According to mBEEF, monoclinic Hf3N4 (#12) has an energy relative to the I-43d structure of -131.6 meV/atom.